Simulation summary

## oxygen vacancy with incorporated hydrogen near the interface between amorphous Al2O3 and the amorphous SiO2 beneath it, 5.2 Å into the amorphous Al2O3 from interface 1
TASK results
remark: one site in one model; shallow levels aren't counted; the passivant doesn't stay bonded at the defect; includes a wider rearrangement of the stack; its depth differs with its charge
stable charge with the Fermi level at the VBM of amorphous Al2O3: 3 e
stable charge with the Fermi level at the CBM of amorphous Al2O3: -1 e